{"formula": "amorphous In-Ga-Zn-O (In:Ga:Zn = 2:3:1)", "case": "Ga atom (bonded to 5 O; 3.56 Å from the defect) at an O vacancy holding two H (charge +2; as one H on metal and a hydroxyl; the missing O was bonded to 1 In, 2 Ga and 1 Zn; nearest metals Ga at 1.8 Å, Ga at 2.3 Å, In at 2.4 Å, Zn at 2.8 Å and Ga at 3.4 Å)", "xc": "HSE06 on r²SCAN geometries", "remark": "such values missed their lab check; a learned potential made the glass", "gallium-71 quadrupolar coupling C_Q [MHz]": 13.1}
{"formula": "m-Hf0.5Zr0.5O2 (-111) slab in vacuum (P21/c, 3 cation layers)", "case": "Hf and Zr in alternate planes, with 4 × (O replaced by 2 F) on each face per 44 Å² cell", "xc": "HSE06 on r²SCAN+rVV10 geometries", "remark": "not checked against measurements; the k-mesh can miss a band edge", "EA (bulk band edge, higher-vacuum-level surface) [eV]": 5.10, "electron affinity χ of the lower-E_vac face, referenced to the bulk conduction band minimum [eV]": 5.07}
{"formula": "polar orthorhombic (Pca21) ZrO2 with La on 6.25% of the cation sites and Nb on 6.25% of the cation sites", "case": "(001) film at 0% biaxial strain, one quasi-random Zr28La2Nb2O64 cell, uniform polarization reversal with the polar and spacer layers swapping roles", "xc": "LDA", "remark": "not checked against measurements", "polarization switching barrier [meV per formula unit]": 22.0, "ΔE(reversed − initial), same dopant site occupancy [meV per formula unit]": -2.9, "Ps = ΔP/2 along the c axis [μC cm⁻²]": 53.9}
{"formula": "HfO2 (hafnia)", "sg": "Pca21, orthorhombic", "case": "Zr replacing Hf next to a vacancy on the O sublattice, charge -1, spin 1/2, on the O site with 4 Hf at a mean 2.18 Å, about C1 symmetry, nucleus: O with 2 Hf at 2.01 to 2.08 Å and 1 Zr at 2.21 Å, 2.21 Å from the atom with the most spin", "xc": "r²SCAN on HSE06 geometries", "remark": "the electron may be partly the host's own", "¹⁷O quadrupolar coupling constant CQ [MHz]": 1.73, "net unpaired spin inside the atomic Voronoi polyhedron [electrons]": 0.053}
{"formula": "β-Si3N4(0001) with 6.0 NH2 and 6.0 NH per nm²", "case": "reaction N-H* + Ti(OEt)4 → N-Ti(OEt)3* + EtOH (first ligand exchange), 1.50 nm² cell", "xc": "transition-state theory on HSE06-D3(BJ)//r²SCAN+rVV10 with a ωB97M-V cluster correction", "remark": "r2SCAN+rVV10 missed its lab check on barriers; the products lie above the transition state", "log10 of the rate constant (s⁻¹) for reaction from the adsorbed state at 100 °C": 3.8, "log10 of the rate constant (s⁻¹) for reaction from the adsorbed state at 200 °C": 5.7, "log10 of the rate constant (s⁻¹) for reaction from the adsorbed state at 300 °C": 7.0, "log10 of the rate constant (s⁻¹) for reaction from the adsorbed state at 400 °C": 7.9}
{"formula": "freestanding WSe2 monolayer with adsorbed Cl2", "case": "coverage 0.66 per nm², intact", "xc": "r²SCAN+rVV10", "net charge of the adsorbed species by Bader partitioning [e]": -0.14, "adsorption-induced change in vacuum level, ΔE_vac [eV]": 0.35}
{"formula": "amorphous InGaZnO4 surface carrying 6.9 × 10¹⁴ OH/cm²", "case": "band of the Ga-O stretch of O bonded to Ga and Mo (mixed with the Mo-O stretch of O bonded to Ga and Mo; one mode per cell) at the reacting site after the step O-H* + MoO2Cl2 → O-MoO2Cl* + HCl, 1.2 nm² cell", "xc": "PBEsol", "remark": "one small patch, and a learned potential made the glass; the product may have lower forms", "mean bond distance of the stretching bonds [Å]": 1.829}
{"formula": "InGaZnO4 (R3m) with As on 11.1% of the In sites (1.4×10²¹ cm⁻³)", "case": "crystal with Ga and Zn in separate layers, periodic array of neutral dopants, at the undoped r2SCAN lattice, site symmetry m, no spin-orbit coupling", "xc": "r2SCAN", "remark": "not checked against measurements; another form is close in energy, and other methods may prefer it", "calculated mean height above the valence band edge of the impurity band in the forbidden gap [eV]": 0.82, "calculated minimum energy E_min of the impurity-derived gap states (vs. VBM) [eV]": 0.55, "calculated top of the impurity band in the band gap, measured from the valence band maximum [eV]": 0.87, "in-gap impurity band (IB) occupancy [%]": 100, "percentage arsenic character of the dopant-induced band in the gap [%]": 23, "projection of the in-gap impurity band onto the atoms adjacent to As [%]": 60}
{"formula": "a free-standing (010) film of 10 cation layers cut from θ (C2/m) Al2O3", "case": "indexed on a 11.8 × 2.9 × 5.6 Å cell, with 3 HF taken up on each face per 64 Å² cell", "xc": "r²SCAN+rVV10", "remark": "not checked against measurements; sensitive to the arrangement of H; the k-mesh can miss a band edge", "electron affinity E_vac − EC (bulk EC, avg. of both faces) [eV]": 2.71}
{"formula": "clean NiAl(110) surface", "case": "ordered monolayer of the carboxylic acid C7H5F9O2 (R-COOH → RCOO* + ½ H2, R = 1H,1H,2H,2H-perfluorohexyl), 3.46 molecules per nm², 2 per cell", "xc": "rev-vdW-DF2", "remark": "this kind of calculation missed its lab check", "SAM thickness (uncoated surface's top atom to molecules' top atom, H atoms excluded) [Å]": 9.9}
{"formula": "gaseous Ru(OOH)Cl3", "xc": "PBE0-D3(BJ)//ωB97X-D3(BJ)", "relative energy of the triplet state (singlet taken as zero) [kJ mol⁻¹]": 11.4}
{"formula": "Ta2N (ditantalum nitride)", "sg": "P-31m, trigonal", "case": "P at a vacancy trap on the Ta sublattice, P next to 5 Ta and 1 N, host N displaced off the lattice sites", "xc": "r2SCAN", "remark": "rough, from a coarse k-mesh", "V_rel [Å^3]": 5.3}